With GGA-PBE, we obtain for the (001) surface of diamond-cubic Ge (14.4 Å layer with hydrogen surface passivation) an ionization potential (IP) of 4.6 eV. Calculations on a (001) film of AlSc$_{2}$N$_{3}$ (thickness ≈ 13 Å, Y substituted for the outermost Sc) with GGA-PBE yield an ionization potential (IP) of 1.9 eV. Calculations on the (11$\bar{2}$0) surface of CdMgTe$_{2}$ in R3m, no. 160 (9.3 Å thin film) with LAK yield an ionization potential (IP) of 5.8 eV. Calculations on the (11$\bar{2}$0) surface of HgZnSTe in P3m1, no. 156 (8.6 Å thin film) with HSE06+D3(BJ) yield an ionization potential (IP) of 6.1 eV.